Calculated properties

| crystal | case | functional | remark | mean Fermi velocity ⟨vF⟩ [10⁵ m/s] |
|---|---|---|---|---|
| alpha-Ta₂C | ε_biax = -3.6% in the (0001) plane, all other strains zero | WC | doubtful | 3.898 |